First-principles data

## LaRhPF (100) (P4/nmm), 3.9-Å-thick slab
HSE06 results
remark: doubtful: it includes the strain energy of another functional's geometry
surface energy σ: 0.95 J m⁻²

## BaIrRhP2 (100) (I-4m2), 7.8-Å-thick slab
r2SCAN results
remark: doubtful: the cells may differ in a second way, such as a distortion that only some of them made, so their differences needn't come from the stated change
surface energy σ: 0.94 J m⁻²

## K3Na2I5 (Immm), (100) surface, 9.5 Å film
HSE12s results
remark: doubtful: it includes the strain energy of another functional's geometry
surface energy σ: 0.18 J m⁻²

## Rh2In9 (P21/c), (001) surface, 14.5 Å film
HSE06 results
remark: doubtful: it includes the strain energy of another functional's geometry
surface energy σ: 0.81 J m⁻²

## manganese aluminum (MnAl) (Pm-3m), (110) slab, 18.5-Å-thick slab
HSE12s results
remark: doubtful: it includes the strain energy of another functional's geometry
surface energy σ: 0.73 J m⁻²

## Ni2SnSb (100) (Pbcm), 7.9-Å-thick slab
mBEEF results
remark: doubtful: it includes the strain energy of another functional's geometry
surface energy σ: 1.31 J m⁻²

## MgSc2Zn (110) (Fm-3m), 7.3-Å-thick slab
PET-OMAD-S (machine-learned potential) results
surface energy σ: 1.11 J m⁻²

## Ga2SiS (110) (I-42d), 5.9-Å-thick slab
HISS results
remark: doubtful: it includes the strain energy of another functional's geometry
surface energy σ: 0.86 J m⁻²